First-principles data

| formula | symmetry | system | functional | result |
|---|---|---|---|---|
| RuB2 | Pmmn | - | TM | electronic DOS in a window of about ±0.4 eV centered on the Fermi energy 0.246 states/eV per atom |
| RhPd3Ge4 | Pm | - | HSEsol | electronic DOS in a window of about ±0.4 eV centered on the Fermi energy 0.217 states/eV per atom |
| SrY2Ag2Al7 | C2/m, #12 | - | HSE06 | electronic DOS in a window of about ±0.4 eV centered on the Fermi energy 0.333 states/eV per atom |
| In2Sb2Se3Te3 | P1 | - | OFR2 | electronic DOS in a window of about ±0.4 eV centered on the Fermi energy 0.279 states/eV per atom |
| GdRu3B2 | P6/mmm, #191 | N at the B position, 1 of 12 replaced | HSE06 | electronic DOS in a window of about ±0.4 eV centered on the Fermi energy 0.409 states/eV per atom; spin polarization near the Fermi level 30.17 %; total spin moment ms of the cell 38.62 μ_B; maximum spin magnetic moment on a single atom 7.199 μ_B |
| MgTiPt6 | P4/mmm, #123 | Nb at the Ti position, 1 of 4 replaced | SOGGA | electronic DOS in a window of about ±0.4 eV centered on the Fermi energy 0.533 states/eV per atom |
| FeIr6Pt | P4/mmm, #123 | neutral vacant Ir site (next to 2 Fe, 8 Ir and 2 Pt), supercell size: 32 atoms | HISS | electronic DOS in a window of about ±0.4 eV centered on the Fermi energy 0.601 states/eV per atom; spin polarization near the Fermi level 2.79 %; maximum spin magnetic moment on a single atom 3.728 μ_B |
| Hf2Nb2TiC5 | R3m, #160 | Mn at the Ti position, 1 of 4 replaced | r²SCAN+rVV10 | electronic DOS in a window of about ±0.4 eV centered on the Fermi energy 0.275 states/eV per atom; spin polarization near the Fermi level -0.31 %; total spin moment ms of the cell 2.272 μ_B; maximum spin magnetic moment on a single atom 2.677 μ_B |